Calculated properties

1. MnIr2Ni6 [P-1], (010) surface, 8.5 Å film: DFT-PBEsol (remark: not the ground state; doubtful: the cell isn't fully relaxed) magnetic moment 0.21 μ_B/atom
2. CoNiCu3 [I4mm], (110) surface, 5.3 Å film: DFT-PBEsol magnetic moment 0.48 μ_B/atom
3. MnCoSn4, (100) film, approximately 10 Å thick, with In on the outermost Sn sites: DFT-r2SCAN magnetic moment 0.85 μ_B/atom
4. Cr3Si4(110) [I4/mmm], 4.3 Å slab: mBEEF magnetic moment 0.27 μ_B/atom
5. NpCl3(0001) [P6_3/m], 8.4 Å slab: DFT-HSE06 magnetic moment 1.00 μ_B/atom
6. FePd4 [I4/m]: DFT-r2SCAN magnetic moment 0.92 μ_B/atom
7. KMnTe2(100) [I-4m2], 8.5 Å slab: DFT-HSE06 magnetic moment 1.00 μ_B/atom
8. Ni8Al [I4/mmm]: DFT-PBEsol magnetic moment 0.32 μ_B/atom
9. MnAlSi(001) [P4/nmm], 22.8 Å slab: DFT (LDA) magnetic moment 0.51 μ_B/atom
10. FeRhPd(110) [P4/nmm], 3.8 Å slab: BLYP (remark: doubtful) magnetic moment 1.33 μ_B/atom
11. Rb2P2MnS6(010) [P2_1/c], 12.2 Å slab: DFT-r2SCAN magnetic moment 0.45 μ_B/atom
12. NiVO4 [C2/m], (001) surface, 18.0 Å film: DFT-HSE06 magnetic moment 0.17 μ_B/atom
13. NiRhF6(10-10) [R-3], 4.3 Å slab: DFT-HSE06 magnetic moment 0.38 μ_B/atom
14. UNCl [P4/nmm]: optPBE-vdW magnetic moment 0.67 μ_B/atom
15. HfCo2Ga5(100) [I4/mmm], 9.8 Å slab: DFT-r2SCAN magnetic moment 0.11 μ_B/atom
16. CrRu2(001) [C2/m], 6.0 Å slab: DFT-PBEsol (remark: doubtful) magnetic moment 0.37 μ_B/atom
17. BaGd2PdO5(101) [P4/mbm], 4.4 Å slab: DFT-PBEsol magnetic moment 1.56 μ_B/atom
18. V2TiMoO8 [Immm], (010) surface, 9.8 Å film: DFT-HSE06 magnetic moment 0.33 μ_B/atom
19. Fe7Co(100) [I4/mmm], 5.9 Å slab: DFT-PBEsol magnetic moment 2.46 μ_B/atom
20. CaRuO3, (001) film, approximately 8 Å thick, with S on the outermost O sites: DFT-PBEsol magnetic moment 0.07 μ_B/atom
21. U2O2Te(101) [I4/mmm], 3.7 Å slab: DFT-PBEsol magnetic moment 1.20 μ_B/atom
22. Mg2Co3Ga, (10-10) film, thickness: approx. 8 Å, indexing: ordered cell, substitution: Ru for outermost Co: DFT-r2SCAN magnetic moment 0.70 μ_B/atom
23. BaSr2RhO5(100) [Immm], 7.6 Å slab: DFT-HSE06 magnetic moment 0.11 μ_B/atom
24. Co5RhNi5 [P1]: DFT-r2SCAN (remark: doubtful) magnetic moment 1.25 μ_B/atom
25. Er2Zr2O7 [C2/m]: DFT-r2SCAN magnetic moment 0.55 μ_B/atom
26. corundum-type V2O3(10-11), 6.0 Å slab: DFT-r2SCAN magnetic moment 0.80 μ_B/atom
27. Fe2Pt, (001) film, slab thickness of about 11 Å: DFT (LDA) magnetic moment 1.94 μ_B/atom
28. Fe3Co3Ni(11-20) [R3m], 6.2 Å slab: DFT-r2SCAN magnetic moment 2.16 μ_B/atom
29. Li5RuO4 [C2/m]: PBEsol+SOC magnetic moment 0.30 μ_B/atom
30. V4SeS7 [P3m1]: rVV10 magnetic moment 0.20 μ_B/atom
31. Co3Ni [Pmmn]: rev-vdW-DF2 magnetic moment 1.35 μ_B/atom
32. CoPtNi2 [I-4m2]: DFT-HSE06 magnetic moment 1.06 μ_B/atom